Relaxed structures from a DFT study of Cu substituting for Si at the Σ3 (112)[1-10] symmetric tilt grain boundary in fluorite CoSi2

They can include metastable forms and reference structures, such as a clean host or a free molecule. Learned potentials proposed many of the starting structures, and made any amorphous part.

A slab (Co66CuSi131), relaxed in r2SCAN with the first 27 atoms held:
198
Lattice="11.276 0 0 0 9.2068 0 0 0 36.63" pbc="T T F"
Si 0.942 2.056 15.955
Si 4.701 2.056 15.955
Si 8.459 2.056 15.955
Co 0.942 4.343 16.138
Co 4.701 4.343 16.138
Co 8.459 4.343 16.138
Si 0.942 6.712 16.061
Si 4.701 6.712 16.061
Si 8.459 6.712 16.061
Si 2.821 5.323 17.182
Si 6.58 5.323 17.182
Si 10.339 5.323 17.182
Co 2.821 7.716 17.198
Co 6.58 7.716 17.198
Co 10.339 7.716 17.198
Si 2.821 0.9 17.333
Si 6.58 0.9 17.333
Si 10.339 0.9 17.333
Si 0.942 2.677 18.299
Si 4.701 2.677 18.299
Si 8.459 2.677 18.299
Co 0.942 4.953 18.475
Co 4.701 4.953 18.475
Co 8.459 4.953 18.475
Si 0.942 7.269 18.515
Si 4.701 7.269 18.515
Si 8.459 7.269 18.515
Co 2.831 4.14 6.496
Co 6.59 4.14 6.496
Co 10.348 4.14 6.496
Si 2.828 6.376 6.549
Si 6.587 6.376 6.549
Si 10.345 6.376 6.549
Si 0.951 4.948 7.436
Si 4.709 4.948 7.436
Si 8.468 4.948 7.436
Co 0.949 7.261 7.412
Co 4.707 7.262 7.412
Co 8.466 7.261 7.412
Si 0.945 0.347 7.507
Si 4.704 0.347 7.507
Si 8.463 0.347 7.507
Co 2.826 1.195 8.455
Co 6.584 1.195 8.455
Co 10.343 1.195 8.455
Si 2.828 8.094 8.473
Si 6.587 8.095 8.473
Si 10.345 8.095 8.473
Si 2.823 3.446 8.587
Si 6.581 3.446 8.587
Si 10.34 3.446 8.588
Si 0.947 1.936 9.59
Si 4.705 1.936 9.59
Si 8.464 1.936 9.59
Co 0.945 4.244 9.636
Co 4.704 4.244 9.636
Co 8.463 4.244 9.636
Si 0.945 6.536 9.575
Si 4.703 6.536 9.575
Si 8.462 6.536 9.575
Si 2.824 0.433 10.634
Si 6.583 0.433 10.634
Si 10.341 0.433 10.634
Co 2.825 7.327 10.638
Co 6.583 7.327 10.638
Co 10.342 7.327 10.638
Si 2.825 5.024 10.681
Si 6.584 5.024 10.681
Si 10.343 5.024 10.681
Si 0.946 8.099 11.716
Si 4.704 8.099 11.716
Si 8.463 8.099 11.716
Co 0.945 1.18 11.765
Co 4.703 1.18 11.765
Co 8.462 1.18 11.765
Si 0.942 3.475 11.793
Si 4.7 3.475 11.793
Si 8.459 3.475 11.793
Si 2.82 6.552 12.812
Si 6.579 6.552 12.812
Si 10.338 6.552 12.812
Si 2.824 1.944 12.858
Si 6.582 1.944 12.858
Si 10.341 1.944 12.859
Co 2.822 4.245 12.864
Co 6.58 4.245 12.864
Co 10.339 4.245 12.864
Si 0.942 0.433 13.914
Si 4.7 0.433 13.914
Si 8.459 0.433 13.914
Si 0.943 5.035 13.927
Si 4.702 5.035 13.927
Si 8.46 5.035 13.927
Co 0.942 7.329 13.887
Co 4.7 7.329 13.887
Co 8.459 7.329 13.887
Si 2.822 8.107 14.909
Si 6.581 8.108 14.909
Si 10.339 8.107 14.909
Si 2.821 3.574 15.026
Si 6.58 3.574 15.026
Si 10.338 3.574 15.026
Co 2.821 1.181 15.097
Co 6.58 1.181 15.096
Co 10.339 1.181 15.097
Co 2.821 1.869 19.336
Co 6.58 1.869 19.336
Co 10.338 1.87 19.336
Si 2.821 8.74 19.431
Si 6.58 8.74 19.43
Si 10.339 8.74 19.431
Si 2.821 4.193 19.543
Si 6.579 4.193 19.544
Si 10.338 4.193 19.543
Si 0.942 1.148 20.528
Si 4.7 1.146 20.528
Si 8.46 1.146 20.528
Si 0.942 5.733 20.596
Si 4.7 5.731 20.594
Si 8.46 5.732 20.594
Co 0.941 8.07 20.587
Co 4.7 8.068 20.585
Co 8.459 8.068 20.586
Si 2.82 2.642 21.592
Si 6.58 2.644 21.591
Si 10.34 2.643 21.593
Co 2.819 4.961 21.678
Co 6.579 4.962 21.678
Co 10.339 4.962 21.678
Si 2.82 7.268 21.683
Si 6.579 7.267 21.679
Si 10.338 7.269 21.685
Co 0.942 1.897 22.689
Co 4.701 1.898 22.686
Co 8.459 1.9 22.686
Si 4.697 4.192 22.746
Si 8.459 4.194 22.747
Si 0.94 4.192 22.751
Si 0.942 8.802 22.76
Si 4.701 8.806 22.755
Si 8.46 8.807 22.755
Si 2.82 1.135 23.797
Si 6.579 1.137 23.794
Si 10.337 1.137 23.799
Si 2.821 5.731 23.845
Si 6.582 5.732 23.843
Si 10.342 5.732 23.846
Co 2.823 8.039 23.845
Co 6.58 8.04 23.842
Co 10.336 8.04 23.847
Si 0.943 2.654 24.886
Si 4.707 2.654 24.875
Si 8.457 2.654 24.876
Co 4.702 4.948 24.915
Co 8.461 4.949 24.916
Co 0.943 4.954 24.923
Si 0.941 7.266 24.93
Si 4.699 7.25 24.91
Si 8.459 7.252 24.913
Co 2.828 1.89 25.972
Co 6.581 1.878 25.974
Co 10.333 1.891 25.973
Si 2.824 4.194 26.008
Si 6.581 4.191 26.005
Si 10.338 4.195 26.009
Si 2.822 8.789 26.018
Si 6.581 8.781 26.01
Si 10.338 8.789 26.021
Si 4.701 1.12 27.047
Si 8.458 1.122 27.049
Si 0.941 1.126 27.058
Si 0.945 5.713 27.07
Si 4.695 5.708 27.07
Si 8.472 5.708 27.072
Co 0.941 8.021 27.085
Co 4.704 8.002 27.097
Co 8.452 8.002 27.102
Si 2.822 2.671 28.137
Si 6.584 2.667 28.129
Si 10.347 2.672 28.137
Co 2.827 4.975 28.185
Co 6.583 4.97 28.181
Co 10.34 4.976 28.187
Si 2.778 7.239 28.195
Si 6.575 7.205 28.188
Si 10.379 7.241 28.198
Si 0.946 4.111 29.135
Si 4.706 4.111 29.136
Si 8.46 4.114 29.137
Co 4.694 1.842 29.232
Co 8.475 1.846 29.233
Co 0.947 1.858 29.228
Si 4.744 8.808 29.159
Si 8.426 8.812 29.161
Cu 0.945 8.675 29.365
Si 2.809 0.95 29.992
Si 10.361 0.953 29.994
Si 6.585 1.122 30.12

A slab (Co66CuSi131), relaxed in r2SCAN with the first 27 atoms held:
198
Lattice="11.276 0 0 0 9.2068 0 0 0 36.63" pbc="T T F"
Si 0.942 2.056 15.955
Si 4.701 2.056 15.955
Si 8.459 2.056 15.955
Co 0.942 4.343 16.138
Co 4.701 4.343 16.138
Co 8.459 4.343 16.138
Si 0.942 6.712 16.061
Si 4.701 6.712 16.061
Si 8.459 6.712 16.061
Si 2.821 5.323 17.182
Si 6.58 5.323 17.182
Si 10.339 5.323 17.182
Co 2.821 7.716 17.198
Co 6.58 7.716 17.198
Co 10.339 7.716 17.198
Si 2.821 0.9 17.333
Si 6.58 0.9 17.333
Si 10.339 0.9 17.333
Si 0.942 2.677 18.299
Si 4.701 2.677 18.299
Si 8.459 2.677 18.299
Co 0.942 4.953 18.475
Co 4.701 4.953 18.475
Co 8.459 4.953 18.475
Si 0.942 7.269 18.515
Si 4.701 7.269 18.515
Si 8.459 7.269 18.515
Co 2.831 4.141 6.496
Co 6.59 4.141 6.496
Co 10.348 4.141 6.496
Si 2.828 6.376 6.549
Si 6.587 6.376 6.548
Si 10.345 6.376 6.548
Si 0.951 4.949 7.435
Si 4.709 4.949 7.435
Si 8.468 4.949 7.435
Co 0.949 7.262 7.412
Co 4.707 7.262 7.412
Co 8.466 7.262 7.412
Si 0.945 0.347 7.507
Si 4.704 0.347 7.507
Si 8.463 0.348 7.507
Co 2.826 1.195 8.455
Co 6.584 1.195 8.455
Co 10.343 1.195 8.455
Si 2.828 8.095 8.473
Si 6.587 8.095 8.473
Si 10.345 8.095 8.473
Si 2.823 3.446 8.587
Si 6.581 3.446 8.587
Si 10.34 3.446 8.587
Si 0.947 1.936 9.59
Si 4.705 1.936 9.59
Si 8.464 1.936 9.59
Co 0.945 4.244 9.636
Co 4.704 4.244 9.636
Co 8.463 4.244 9.636
Si 0.945 6.536 9.575
Si 4.704 6.536 9.575
Si 8.462 6.536 9.575
Si 2.824 0.433 10.634
Si 6.583 0.433 10.634
Si 10.341 0.433 10.634
Co 2.825 7.327 10.638
Co 6.583 7.327 10.638
Co 10.342 7.327 10.638
Si 2.825 5.024 10.681
Si 6.584 5.024 10.681
Si 10.343 5.024 10.681
Si 0.945 8.099 11.716
Si 4.704 8.099 11.716
Si 8.463 8.099 11.716
Co 0.945 1.18 11.765
Co 4.703 1.18 11.765
Co 8.462 1.18 11.765
Si 0.942 3.475 11.793
Si 4.7 3.475 11.793
Si 8.459 3.475 11.793
Si 2.82 6.552 12.812
Si 6.579 6.552 12.812
Si 10.338 6.552 12.812
Si 2.824 1.944 12.859
Si 6.582 1.944 12.858
Si 10.341 1.944 12.858
Co 2.822 4.245 12.864
Co 6.58 4.245 12.864
Co 10.339 4.245 12.864
Si 0.942 0.433 13.914
Si 4.7 0.433 13.914
Si 8.459 0.433 13.914
Si 0.943 5.035 13.927
Si 4.702 5.035 13.927
Si 8.46 5.035 13.927
Co 0.942 7.329 13.887
Co 4.7 7.329 13.887
Co 8.459 7.329 13.887
Si 2.822 8.107 14.909
Si 6.58 8.108 14.909
Si 10.339 8.108 14.909
Si 2.821 3.574 15.026
Si 6.58 3.575 15.025
Si 10.338 3.575 15.026
Co 2.821 1.181 15.097
Co 6.58 1.181 15.096
Co 10.339 1.181 15.096
Co 2.821 1.868 19.335
Co 6.582 1.872 19.337
Co 10.337 1.872 19.337
Si 2.822 8.739 19.429
Si 6.583 8.742 19.43
Si 10.338 8.741 19.43
Si 2.821 4.192 19.543
Si 6.581 4.197 19.548
Si 10.337 4.197 19.548
Si 0.939 1.147 20.523
Si 4.704 1.147 20.523
Si 8.46 1.152 20.541
Si 0.941 5.731 20.595
Si 4.704 5.731 20.595
Si 8.46 5.736 20.595
Co 0.939 8.068 20.584
Co 4.705 8.068 20.583
Co 8.46 8.074 20.589
Si 2.822 2.641 21.585
Si 6.589 2.651 21.592
Si 10.333 2.651 21.591
Co 2.821 4.957 21.677
Co 6.584 4.97 21.686
Co 10.335 4.969 21.686
Si 2.821 7.259 21.665
Si 6.582 7.274 21.687
Si 10.336 7.274 21.687
Co 0.931 1.9 22.676
Co 4.714 1.9 22.676
Co 8.461 1.911 22.705
Si 0.938 4.195 22.75
Si 4.702 4.195 22.75
Si 8.458 4.205 22.771
Si 0.935 8.807 22.75
Si 4.712 8.807 22.75
Si 8.461 8.818 22.76
Si 2.822 1.121 23.741
Si 6.581 1.15 23.816
Si 10.339 1.149 23.817
Si 2.825 5.723 23.846
Co 2.823 8.028 23.814
Si 6.587 5.739 23.855
Si 10.34 5.738 23.855
Co 6.588 8.051 23.855
Co 10.334 8.05 23.855
Si 0.936 2.663 24.865
Si 4.714 2.664 24.866
Si 8.463 2.661 24.902
Co 0.947 4.951 24.922
Co 4.702 4.951 24.922
Si 0.947 7.251 24.898
Si 4.698 7.251 24.897
Si 8.46 7.266 24.94
Co 8.463 4.962 24.951
Co 2.824 1.846 25.846
Co 6.571 1.9 26.008
Co 10.353 1.901 26.009
Si 6.575 4.204 26.023
Si 10.35 4.204 26.023
Si 2.824 8.785 25.979
Si 6.587 8.805 26.026
Si 10.335 8.806 26.025
Si 2.824 4.17 26.059
Si 8.46 1.145 27.077
Si 0.989 1.188 27.112
Si 4.656 1.187 27.111
Si 4.698 5.75 27.056
Si 8.465 5.73 27.103
Si 0.957 5.751 27.056
Co 0.95 8.047 27.054
Co 4.693 8.044 27.054
Co 8.46 8.03 27.135
Cu 2.828 2.676 28.091
Si 6.57 2.677 28.171
Si 10.362 2.678 28.171
Co 6.551 4.987 28.196
Co 10.38 4.987 28.195
Co 2.828 5.104 28.196
Si 6.561 7.245 28.2
Si 10.357 7.246 28.198
Si 2.82 7.306 28.279
Si 1.012 4.039 29.088
Si 4.643 4.039 29.089
Si 8.465 4.17 29.14
Si 0.948 8.815 29.115
Si 4.712 8.814 29.114
Co 8.466 1.931 29.232
Si 8.467 8.859 29.204
Co 0.866 1.769 29.392
Co 4.791 1.768 29.392
Si 6.682 1.098 30.204
Si 10.252 1.1 30.204
Si 2.829 1.602 30.215
